Li₂CoTiO₄ [C2/m, No. 12]; rigid-ion Morse (force field); lowest Γ-point phonon frequency excluding acoustic modes (imaginary reported as negative): 158.5 cm⁻¹